Computed values

Ti3Be7Si2 [C2] was studied in r2SCAN, where its formation enthalpy equals -0.4 eV/atom.